Computed values

Formula & Space group & Case & Method & Result \\
\hline
ZnSnPAs & Pmm2 & Al-on-Zn substitution (Al_Zn), 1 out of 8 & PBE & a-axis length 4.180 Å; unit-cell parameter b 4.123 Å; c-axis length 5.791 Å; average distance from the dopant site to its 4 nearest neighbors 2.453 Å; volume change per atom 0.936 % \\
Cs4Pb2SnGeI12 & Pm & - & LDA & computed energy band gap 1.83 eV \\